First-principles data

compound & symmetry & functional & average Bader volume of In [Å³] & average Bader volume of Sb [Å³] & average Bader volume of S [Å³] \\
\hline
In₄Sb₂S₉ & P3̄c1 & r²SCAN & 15.9 & 20.4 & 27.5 \\